Calculations on a regular Si-Si bond with added 2 Cl near the interface of SiO₂ on Si(001) (model 2) (1.9 Å into the Si from interface 1) with TASK (remark: one site in one model; a metastable level in HSE06; the defect moves or rebonds away from this site; its depth differs with its charge; the same calculation in HSE06 missed its lab check) yield an energy of the 0/-1 charge transition level above the valence-band maximum of silicon of 0.95 eV.

With B3LYP-D4/C-PCM, we obtain for the second intermediate in the aqueous cleavage of the Sn-O bond of SnF3-OSi(OH)3 (a cluster model of a silicate of Sn) by HF with H3O⁺ (3 further explicit waters, etchant at 1 mol/L, its parts already together, a path on which the metal first binds the new group; at this point: with the bond whole and a new group other than water on the metal) an interatomic distance r(Sn-O) for the bond to the departing group of 2.167 Å.

Calculations on the reaction Ru(Me-amd)(CO)* → Ru(CO)* + Me-amd* on Ru(10-15) precovered with 11.8 O per nm² (1.35 nm² cell, Me-amd: N,N'-dimethylacetamidinate) with harmonic transition-state theory on RPBE//rev-vdW-DF2 (remark: the layer rearranges into a higher form than its reference, and a lower one may exist; the saddle has no imaginary mode on a rigid slab; the search may have missed a lower arrangement of the layer; DFT didn't follow the whole path) yield a base-10 logarithm of the per-site reverse rate constant in s⁻¹ at 300 °C and unit coverages of -9.6.

Calculations on the etch step (*C)3Si• + Cl2(g) → (*C)3SiCl + Cl(g) (the dangling bond taking Cl from Cl2) on H/4H-SiC(0001) at a coverage of one H on every surface Si site (0.98 nm² cell) with r2SCAN+rVV10 (remark: on the hexagonally stacked one of this polytype's two terraces; without the halogen atom's spin-orbit coupling) yield a vibrational zero-point energy of the separated products relative to that of the separated reactants of 0.02 eV.

Calculations on an Os substitutional on Zn (Os(Zn)) in wurtzite ZnO (in its lowest form at each charge) with HSE06 (remark: the spin is unsure; not checked against measurements) yield a lowest principal value of the elastic dipole tensor for q = +1, EF = E_VBM (positive = expansive) of 3.6 eV, an intermediate principal value of the elastic dipole tensor (positive = expansive) for charge state +1, Fermi level at the VBM of 7.8 eV and a maximum principal elastic dipole, charge +1, EF − E_VBM = 0 (positive for expansion) of 13.5 eV.

With RPBE//rev-vdW-DF2, we obtain for the surface step Si₃H₈* → SiH₃SiH₂* + SiH₃* on Si-terminated tetragonal MoSi₂(112) with a preadsorbed F coverage of 14.5 nm⁻² (1.24 nm² cell) (remark: the surface itself rearranges; the layer rearranges into a lower form than its reference; the layer has a lower arrangement that the search missed; counts from the reactant's rearranged layer; may include a further rebuilding of the surface; no saddle, and the path may rise further; the reactant is unbound in this method, so this means little) a forward barrier on the proposed reaction coordinate, measured from the adsorbed reactant of 2.49 eV.

Calculations on an N atom (bonded to 3 Si at 1.72 to 1.76 Å; 3.4 Å from the defect's centre; 3.9 Å into the amorphous Si4O5N2 from the interface) at an N dangling bond (backed by two Si) with added F (charge 0; 3.7 Å into the amorphous Si4O5N2 from the interface) in a stack of Si₄O₅N₂/Si(001) stack with HSE06 ΔSCF (remark: atoms' shifts narrowly missed their lab check; one small model of the interface) yield a N 1s core-level shift relative to the same atom in the defect-free structure of 0.26 eV.

With HSE06+rVV10 on r2SCAN+rVV10 geometries, we obtain for lone scandium atom on a free-standing one-layer 1T-HfS₂ membrane with one missing S atom in the top face (where it lands from above, in a periodic sheet of 47 atoms) (remark: the spin state depends on the k-mesh) an E_HOMO − E_vac (atom side) of -4.55 eV and a lowest unoccupied level relative to vacuum on the atom side of -4.21 eV.

With HSE06, we obtain for a F–H defect pair (F(O)–Hᵢ) in ferroelectric orthorhombic HfO₂ (charge -1, spin 1/2, on the O site with 3 Hf at a mean 2.10 Å, about C1 symmetry) (remark: this charge is never the stable one; the electron may be partly the host's own) a spin population summed over all F atoms of 0.04 electrons, a spin population summed over all H atoms of 0.09 electrons, a spin population summed over all Hf atoms of 0.58 electrons and a spin population summed over all O atoms of 0.29 electrons.

With rev-vdW-DF2, we obtain for CH₃CH(CH₃)NCHCNCH(CH₃)CH₃* → CH₃CH(CH₃)NCHCNC(CH₃)CH₃* + H* on Co/Si-terminated CoSi₂(110) (remark: this method missed its lab check) a reaction barrier measured from the adsorbed reactant of 1.05 eV.

With HSE06 ΔSCF, we obtain for a Zn atom (bonded to 4 O at 1.87 to 2.16 Å; 2.3 Å from the defect's centre; 0.8 Å into the amorphous InGaZnO4 from the interface) at an O vacancy (charge +2; 0.2 Å into the amorphous InGaZnO4 from the interface) in a stack of amorphous InGaZnO₄ with an amorphous Al₂O₃ overlayer (remark: atoms' shifts narrowly missed their lab check; one small model of the interface; includes a wider rearrangement of the stack) a Zn 2p core-electron binding energy shift (ΔCEBE), zeroed at the interior average of the amorphous InGaZnO₄ film without the defect of 0.52 eV.

Calculations on GaSb (F-43m) with Al on 3.12% of the Ga sites (5.5×10²⁰ cm⁻³) (periodic array of neutral dopants, at the undoped r2SCAN+rVV10 lattice, no spin-orbit coupling) with TASK on r2SCAN geometries (remark: not checked against measurements) yield a ratio of free-carrier concentration in the host bands to dopant concentration of 0.00.

With r2SCAN+rVV10, we obtain for the band of the bend of OH bonded to Si (mixed with the motion of the slab's own bonds; the lower in wavenumber of 2 such; 2 modes per cell) at the reacting site after the step O-SiMe3* + ZrCl4 → O-ZrCl3* + SiMe3Cl (earlier: SiMe3(NMe2) binds at O-H and loses NMe2 as HNMe2) on (101)-oriented alpha-cristobalite SiO₂ with 4.9 Q3 Si-OH surface sites per nm² (1.6 nm² cell) (remark: the product may have lower forms; less sure, as it couples to atoms that were held) a relative weight of the specified vibration in the band of 65 %.

Calculations on an O atom (neighbours In at 2.15 Å (which has 6 O), In at 2.20 Å (5 O), In at 2.25 Å (6 O), In at 2.28 Å (6 O)) in In₂O₃ with an amorphous structure (defect-free, quenched sample 6) with r²SCAN (remark: not checked against measurements; a learned potential made the glass) yield an initial-state O 1s core-level shift (CLS) from the mean O binding energy in the defect-free film of 0.26 eV.

With r2SCAN+rVV10, we obtain for a free-standing (001) film of 6 cation layers cut from polar orthorhombic (Pca21) ZrO2 (polar axis c, 1×2 cell, with 2 × (OH⁻ added on the positive face and H⁺ added on the negative face), doped with 1 N for O and 1 F for O per 53 Å² cell, dopants in the outermost cation layer at the polarization's negative face) (remark: not checked against measurements) a dopant-induced mean bond-vector change of cation layer 1 (layers counted from the polarization's positive face) of 0.00 Å, a dopant-induced mean bond-vector change of cation layer 2 (layers counted from the polarization's positive face) of 0.00 Å, a dopant-induced mean bond-vector change of cation layer 3 (layers counted from the polarization's positive face) of 0.01 Å, a dopant-induced mean bond-vector change of cation layer 4 (layers counted from the polarization's positive face) of 0.02 Å, a dopant-induced mean bond-vector change of cation layer 5 (layers counted from the polarization's positive face) of 0.06 Å and a dopant-induced mean bond-vector change of cation layer 6 (layers counted from the polarization's positive face) of 0.20 Å.

With RPBE//r2SCAN+rVV10, we obtain for the etch step HBr(g) → Br (on 1 Al) + H (on 1 O), with the surface's O-Al and O-Al parted (HBr splitting its H-Br bond, starting over Al and O) on amorphous Al₂O₃ surface with 7.2 fluorine atoms per square nanometer (1.11 nm² cell) (remark: not checked against measurements; one patch of a glass that a learned potential made; the surface is metastable, as it has a lower form) a binding energy of the reactant to the surface (negative if bound) of -0.23 eV.

Calculations on an O atom (neighbours Zn at 1.94 Å (which has 4 O), In at 2.09 Å (5 O), In at 2.10 Å (5 O)) in amorphous 3:2:1 indium-gallium-zinc oxide (defect-free, quenched sample 2, 1 eV broadening, energy scale calibrated to ZnO's measured peak) with r2SCAN with a full core hole (remark: not checked against measurements; a learned potential made the glass) yield an oxygen K-edge photoabsorption cross section at peak 1 of 4 of 1.05 Mb, a X-ray absorption cross-section σ at the 2nd of 4 O K-edge peaks of 0.72 Mb, an oxygen K-edge X-ray absorption cross section at peak 3 of 4 of 0.65 Mb and an O K-edge XAS intensity at the top of peak 4 of 4 (as a cross section) of 0.37 Mb.

With HSE06, we obtain for vanadium at an interstitial site in zinc-blende SiGe (an ordered alloy, charge +2, spin 3/2, about Td symmetry, nucleus: Ge with 4 Si at 2.39 to 2.40 Å, 4.91 Å from the atom with the most spin, mean of 4 alike) (remark: the isotropic part lacks core polarization) a ⁷³Ge principal hyperfine coupling constant of smallest magnitude of -2.99 MHz, a principal HFCC A(⁷³Ge), intermediate in magnitude of -2.99 MHz and a largest-magnitude principal value of the ⁷³Ge hyperfine tensor of -4.16 MHz.

Calculations on Cd on Ga's site next to Mg on Ga's site in zinc-blende GaP (space group F-43m) (charge -1, spin 1/2, about Cs symmetry, nucleus: Cd with 4 P at 2.48 to 2.52 Å, part of the defect, 2.52 Å from the atom with the most spin) with DD-PBE0 on HSE06 geometries yield a site spin magnetisation (Voronoi-cell integration) of 0.040 electrons.

Calculations on a Ca–vacancy defect pair (Ca(Al)–V(N)) in wurtzite AlN (net spin 0 μB at charge +2 and 1 μB at charge +1) with r²SCAN (remark: this method missed its lab check) yield a transition level ε(+1/+2) measured from the VBM of 0.82 eV and a transition level ε(+1/+2) measured down from the CBM of 4.09 eV.

Calculations on the reaction Mo(CH2CHCH2)Cp(CO)2* → Mo(cyclo[CCHCHCHCH])(CH2CHCH2)(CO)2* + H* on Mo(110) precovered with 9.1 CO per nm² (1.75 nm² cell) with RPBE//rev-vdW-DF2 (remark: the barrier may be far too high, as the path may not begin at the reactant's lowest pose; any barrier to entering the layer is left out) yield a transition-state energy referenced to the vapour-phase reactant of 3.90 eV.

Calculations on a Ge–F defect pair (Ge(Ga)–Fᵢ) in wurtzite GaN (charge 0, Cs symmetry, local vibrational mode: the 6th highest of 8 found about its light atoms, mainly a stretch of Ge-F, in a phonon gap) with r²SCAN (remark: further local modes may be missing) yield a proportion of the vibrational mode's kinetic energy localised on the fluorine of the defect of 0.71, a squared amplitude of the normalised mass-weighted eigenvector on one N atom at a distance of 2.28 Å from the defect F of 0.04, a kinetic energy distribution (KED) fraction for one germanium atom 1.95 Å from the defect's fluorine of 0.04, a squared amplitude of the normalised mass-weighted eigenvector on one N atom at a distance of 2.43 Å from the defect F of 0.03, a squared amplitude of the normalised mass-weighted eigenvector on one N atom at a distance of 2.30 Å from the defect F of 0.02 and a squared amplitude of the normalised mass-weighted eigenvector on one N atom at a distance of 2.31 Å from the defect F of 0.02.

With PBEsol on r2SCAN geometries, we obtain for amorphous GeS₂ with one added Li atom (Fermi level at mid-gap) (remark: not checked against measurements; a learned potential made the glass; the cell was lower at charge 0, which isn't counted; the guest binds to a flaw of the glass in some cells) a preferred charge state of 1 e.

Calculations on the (11-20)-oriented 180° domain wall in AgI with the wurtzite structure (the armchair inversion boundary, at -3% biaxial strain across the polar axis) with r2SCAN+rVV10 (remark: not checked against measurements; the cell's two walls may interact; the functionals may have ended in unlike forms of the wall; a lower form on the path isn't counted) yield a domain wall formation energy (DWE) of -2.2 mJ/m².

Calculations on a Si3≡C• dangling bond near the SiO₂/4H-SiC polar-face interfaces, model 3 (0.8 Å into the 4H-SiC from interface 2, the C face, (000-1), of 4H-SiC against SiO2, total charge +1, reaction: C-H + H in a bond of the channel → bare C + H2) with r²SCAN (remark: one path at one site in one model; the bonds that change differ from those named; more than one step, with one saddle converged; a lower spin state wasn't relaxed; the same calculation in HSE06 missed its lab check) yield a saddle-point energy vs. neutral dangling bond plus gaseous H₂ plus a hole at EV of 4H-SiC of 0.86 eV.

With TASK on r2SCAN geometries, we obtain for 4H-SiC (P63mc) with a substitutional V concentration of 1.3×10²¹/cm³ (2.78% of C lattice sites) (periodic array of neutral dopants, site beside 4 Si (hexagonal), at the undoped r2SCAN lattice, site symmetry m, no spin-orbit coupling) (remark: not checked against measurements; another form is close in energy, and other methods may prefer it) a calculated mean energy of the second-lowest minority-spin V d level in the gap (above the valence band edge) of 1.99 eV, a calculated bottom of the second-lowest minority-spin V d level in the gap (above the valence band edge) of 1.91 eV, a calculated top of the second-lowest minority-spin V d level in the gap (above the valence band edge) of 2.04 eV, a filling of the second-lowest minority-spin V d level in the gap of 100 % and a share on V of the second-lowest minority-spin V d level in the gap of 60 %.

Calculations on the recoil ejection of AlF from the surface of pristine Al(111) after an uptake of 21.8 F atoms nm⁻² (kick along the outward normal to the group AlF as a whole with ligands that it shared with its neighbours, which has 3 Al-Al, 5 Al-F and 1 F-Al bonds to the surface and whose Al lies 1.01 Å below the highest atom, 0.83 nm² cell at 0 K, one trajectory after a recoil of 12.74 eV, the departing fragment being the kicked atoms with any ligands that hung on them, less any that have broken away) with r2SCAN molecular dynamics yield a restoring force on the departing fragment at 7.55 fs of 6.99 eV/Å, a restoring force on the departing fragment at 16.08 fs of 4.44 eV/Å, a restoring force on the departing fragment at 25.89 fs of 3.48 eV/Å, a restoring force on the departing fragment at 37.77 fs of 3.81 eV/Å, a restoring force on the departing fragment at 51.24 fs of 0.62 eV/Å and a restoring force on the departing fragment at 67.04 fs of 1.54 eV/Å.

With r2SCAN+rVV10, we obtain for the reaction Si-C + H2 → Si-H + H-C of one molecule with one Si-C bond in hydrogenated a-SiCN containing 21 atom % H (Si₄₆N₃₂C₂₆H₂₈ supercell) (at one 1.9 Å bond picked for a low product, with the attacked Si bonded to 2 N and 2 C, and the leaving C to 3 Si at angles of 110° and 117° to the bond, at the transition state) (remark: the glass is a bond-switching model; other bonds change too) an imaginary frequency ωi of the unstable mode in an otherwise rigid glass of 535 cm-1, a Si···C separation of the attacked centre and the leaving atom of 3.37 Å, an internuclear distance r between the target silicon and the molecule's hydrogen atom that attacks it of 2.17 Å, a H(attacking)–H(transferred) distance of 0.78 Å and a separation between the departing carbon and the hydrogen being transferred of 2.16 Å.

Calculations on sphalerite-type Zn₀.₆₇Mg₀.₃₃O with Al occupying 12.5% of the cation sublattice and compensating vacancies occupying 6.25% of it (stress-free, one quasi-random Zn23Mg16Al6O48 cell) with HSE06 on r2SCAN+rVV10 geometries (remark: not checked against measurements) yield a ΔE vs. wurtzite (B4) of 50.6 meV per formula unit.

Calculations on Ni3Sn4 (space group C2/m) ((101) top surface, current in that plane and perpendicular to [010], single crystal with fully diffuse surfaces) with r2SCAN + a Boltzmann size-effect model (remark: not checked against measurements; its bulk resistivity comes from a calculation that missed its lab check) yield a resistivity at 295 K for a film thickness of 5 nm of 26.2 μΩ cm, a resistivity at 295 K for a film thickness of 10 nm of 21.2 μΩ cm and a resistivity at 295 K for a film thickness of 20 nm of 18.5 μΩ cm.

With harmonic transition-state theory on rev-vdW-DF2, we obtain for the elementary step *TiBr₄ → *TiBr₃ + *Br on Si-terminated C54-TiSi₂(111) in the presence of 3.7 preadsorbed N(CH₃)₂ per nm² (1.36 nm² cell) (remark: this method missed its lab check on clean surfaces' barriers; the surface itself rearranges; the layer rearranges into a higher form than its reference, and a lower one may exist; the barrier may be far too high, as the top wasn't joined to the reactant; no saddle, as the path falls straight to the products; may be too fast, as any rise to the separated fragments isn't counted) a log10 γ (reaction probability per gas-phase collision with the surface, no blocking by the layer, 300 °C) of -9.9.

Calculations on the reaction B-O + H2 → B-H + H-O of one molecule with one B-O bond in borosilicate glass with four B to 15 Si (modelled as Si30B8O72) (at one 1.37 Å bond picked for a low transition state, with the attacked B bonded to 3 O, and the leaving O to 1 B and 1 Si at an angle of 125° to the bond) with r2SCAN+rVV10 (remark: the glass is a bond-switching model) yield a zero-point vibrational energy correction for the pre-reactive complex with respect to the separated molecule and glass of 0.05 eV.